DFT results

r²SCAN run on orthorhombic BeSnN2 [#33], 300 K finished: phonon frequency below which 50% of the heat is carried = 73 cm^-1, phonon frequency below which 90% of the heat is carried = 164 cm^-1
r2SCAN+rVV10 run on tetragonal Al2SnTe [#122], 600 K finished: phonon frequency below which 50% of the heat is carried = 37 cm^-1, phonon frequency below which 90% of the heat is carried = 82 cm^-1
r2SCAN+rVV10 run on rhombohedral HfP2S6 [#146], 600 K finished: phonon frequency below which 50% of the heat is carried = 39 cm^-1, phonon frequency below which 90% of the heat is carried = 75 cm^-1
r²SCAN run on tetragonal indium orthophosphate [#141], 300 K finished: phonon frequency below which 50% of the heat is carried = 91 cm^-1, phonon frequency below which 90% of the heat is carried = 209 cm^-1
r2SCAN+rVV10 run on CaSn2O3 [Pnma], at 600 K finished: phonon frequency below which 50% of the heat is carried = 38 cm^-1, phonon frequency below which 90% of the heat is carried = 151 cm^-1
r2SCAN+rVV10 run on monoclinic HgCd2Te3 [#9], 300 K finished: phonon frequency below which 50% of the heat is carried = 16 cm^-1, phonon frequency below which 90% of the heat is carried = 70 cm^-1
r2SCAN+rVV10 run on rhombohedral K4MgBr6 [#167], 300 K finished: phonon frequency below which 50% of the heat is carried = 27 cm^-1, phonon frequency below which 90% of the heat is carried = 79 cm^-1
r²SCAN run on orthorhombic CdSiN2 [#33], 300 K finished: phonon frequency below which 50% of the heat is carried = 60 cm^-1, phonon frequency below which 90% of the heat is carried = 106 cm^-1
r²SCAN run on orthorhombic BiCdS2Cl [#62], 300 K finished: phonon frequency below which 50% of the heat is carried = 30 cm^-1, phonon frequency below which 90% of the heat is carried = 112 cm^-1
r²SCAN run on KNaV2O6 [C2/c], at 300 K finished: phonon frequency below which 50% of the heat is carried = 69 cm^-1, phonon frequency below which 90% of the heat is carried = 760 cm^-1
r²SCAN run on AgTiF6 [P-1], at 300 K finished: phonon frequency below which 50% of the heat is carried = 47 cm^-1, phonon frequency below which 90% of the heat is carried = 367 cm^-1
r2SCAN+rVV10 run on Ba2Cd2O2TeSe [P3m1], at 300 K finished: phonon frequency below which 50% of the heat is carried = 39 cm^-1, phonon frequency below which 90% of the heat is carried = 108 cm^-1